| compound | symmetry | case | functional | remark | result |
|---|---|---|---|---|---|
| Sr₅Ge₂N₆ | No. 15 | free holes | r2SCAN + spin-orbit coupling | - | 300 K Seebeck coefficient when doped to 1e+21 carriers per cubic centimeter 74 uV/K |
| α-PbO2 | Pbcn | electrons | HSE06 + spin-orbit coupling | - | 300 K Seebeck coefficient when doped to 1e+18 carriers per cubic centimeter -209 uV/K; 300 K Seebeck coefficient when doped to 1e+19 carriers per cubic centimeter -70 uV/K |
| Bi2ZnF8 | C2/m | holes | HSE06 + spin-orbit coupling | - | 300 K Seebeck coefficient when doped to 1e+18 carriers per cubic centimeter 653 uV/K; 300 K Seebeck coefficient when doped to 1e+19 carriers per cubic centimeter 454 uV/K; 300 K Seebeck coefficient when doped to 1e+20 carriers per cubic centimeter 259 uV/K; 300 K Seebeck coefficient when doped to 1e+21 carriers per cubic centimeter 86 uV/K |
| Ta2NiS5 | Cmcm | holes | HSE06 + spin-orbit coupling | - | 300 K Seebeck coefficient when doped to 1e+21 carriers per cubic centimeter 13 uV/K |
| ZnS | No. 186 | electrons in the conduction band | HSE06 + spin-orbit coupling | - | 300 K Seebeck coefficient when doped to 1e+19 carriers per cubic centimeter -117 uV/K; 300 K Seebeck coefficient when doped to 1e+20 carriers per cubic centimeter -28 uV/K |
| BaLa₂PdO₅ | No. 127 | free holes | HSE06 + spin-orbit coupling | The holes are so heavy that they may hop rather than move in bands, which the calculation assumes | 300 K Seebeck coefficient when doped to 1e+18 carriers per cubic centimeter 818 uV/K; 300 K Seebeck coefficient when doped to 1e+19 carriers per cubic centimeter 620 uV/K; 300 K Seebeck coefficient when doped to 1e+20 carriers per cubic centimeter 422 uV/K; 300 K Seebeck coefficient when doped to 1e+21 carriers per cubic centimeter 225 uV/K |
| Ta₂PtSe₇ | No. 12 | free holes | r2SCAN + spin-orbit coupling | The undoped crystal's own electrons and holes change the coefficient by 10 μV/K or more up to 10²⁰ per cm³ at 300 K, up to 10²¹ at 600 K and up to 10²¹ at 900 K, and the second set's often at heavier doping and lower temperature too. Those values, of which some even have their sign reversed, hang on the overlap, and on giving electrons and holes the same relaxation time. r2SCAN can close a real gap | 300 K Seebeck coefficient when doped to 1e+18 carriers per cubic centimeter -7 uV/K; 300 K Seebeck coefficient when doped to 1e+19 carriers per cubic centimeter -8 uV/K |
| Ni₂W(CN)₈ | No. 140 | electrons in the conduction band | r2SCAN + spin-orbit coupling | The undoped crystal's own electrons and holes change the coefficient by 10 μV/K or more up to 10¹⁸ per cm³ at 900 K, and the second set's often at heavier doping and lower temperature too. Those values hang on the gap, and on giving electrons and holes the same relaxation time. r2SCAN usually makes a gap too narrow | 300 K Seebeck coefficient when doped to 1e+21 carriers per cubic centimeter -68 uV/K |
| AsTe | No. 164 | free holes | r2SCAN + spin-orbit coupling | The undoped crystal's own electrons and holes change the coefficient by 10 μV/K or more up to 10¹⁹ per cm³ at 300 K, up to 10²⁰ at 600 K and up to 10²⁰ at 900 K, and the second set's often at heavier doping and lower temperature too. Those values, of which some even have their sign reversed, hang on the overlap, and on giving electrons and holes the same relaxation time. r2SCAN can close a real gap | 300 K Seebeck coefficient when doped to 1e+19 carriers per cubic centimeter -2 uV/K |
| Ag₂O₃ | No. 43 | free holes | HSE06 + spin-orbit coupling | - | 300 K Seebeck coefficient when doped to 1e+18 carriers per cubic centimeter 607 uV/K; 300 K Seebeck coefficient when doped to 1e+19 carriers per cubic centimeter 410 uV/K; 300 K Seebeck coefficient when doped to 1e+20 carriers per cubic centimeter 230 uV/K; 300 K Seebeck coefficient when doped to 1e+21 carriers per cubic centimeter 107 uV/K |
| La3BO3N2 | Pnma | electrons | r2SCAN + spin-orbit coupling | - | 300 K Seebeck coefficient when doped to 1e+21 carriers per cubic centimeter -15 uV/K |
| CsB₃H₈ | No. 63 | free holes | HSE06 + spin-orbit coupling | - | 300 K Seebeck coefficient when doped to 1e+18 carriers per cubic centimeter 771 uV/K; 300 K Seebeck coefficient when doped to 1e+19 carriers per cubic centimeter 573 uV/K; 300 K Seebeck coefficient when doped to 1e+20 carriers per cubic centimeter 375 uV/K; 300 K Seebeck coefficient when doped to 1e+21 carriers per cubic centimeter 179 uV/K |